Calculated properties

orthorhombic MnCo2Sn3 (No. 65) was studied in HSEsol (remark: doubtful: it relaxed to a cell whose proportions differ from the given one's by over 8%), where its minimum optical phonon frequency ω_min at the Γ point (imaginary modes negative) equals 72.98 cm⁻¹. Within PET-OMat-S+D3(BJ) (machine-learned potential), trigonal Ga5Al3TeSe7 (No. 156) ((0001) in-plane biaxial strain of -2.25%) is found to have a minimum optical phonon frequency ω_min at the Γ point (imaginary modes negative) of 12.60 cm⁻¹.